First-principles data

1. orthorhombic ordered AlP0.8As0.2 in Imm2, No. 44: DFT-PBEsol bulk modulus 84 GPa
2. tetragonal V4WCr in P4/mmm, No. 123: SevenNet-l3i5 (machine-learned potential) (remark: doubtful: the cell is unstable against strain in DFT) bulk modulus 240 GPa
3. monoclinic Ta10VCr in C2/m, No. 12: DFT-PBEsol bulk modulus 208 GPa
4. monoclinic Hg6Se4TeS in Cm, No. 8: Stillinger-Weber (force field) bulk modulus 52 GPa
5. tetragonal Au2ZnGeTe4 in I-4, No. 82: DFT-PBEsol bulk modulus 55 GPa
6. GaTaO4 in F-43m: DFT-PBEsol bulk modulus 94 GPa
7. trigonal MgLaCuP2 in P3m1, No. 156: DFT-PBEsol bulk modulus 83 GPa
8. orthorhombic ordered Cd0.25Zn0.75Te0.25S0.75 in Amm2, No. 38: DFT-PBEsol bulk modulus 62 GPa
9. tetragonal ordered WRu3Al1.5Ga0.5 in I4mm, No. 107: DFT-r2SCAN bulk modulus 244 GPa
10. cubic Ir7Zn in Fm-3m, No. 225: PET-MAD-S 1.6 (machine-learned potential) bulk modulus 271 GPa
11. rhombohedral MgSnCu3Ag in R3m, No. 160: DFT-PBEsol bulk modulus 108 GPa
12. trigonal La3YS6 in P3m1, No. 156: DFT-PBEsol bulk modulus 64 GPa
13. trigonal LiTlGeF6 in P312, No. 149: LC-ωPBE bulk modulus 27 GPa
14. VRhSn in F-43m: PET-OMAD-S (machine-learned potential) bulk modulus 155 GPa
15. orthorhombic WSi3C4 in Amm2, No. 38: GFN1-xTB (tight binding) bulk modulus 191 GPa
16. rhombohedral ZnInAsTe in R3m, No. 160: DFT-PBEsol bulk modulus 53 GPa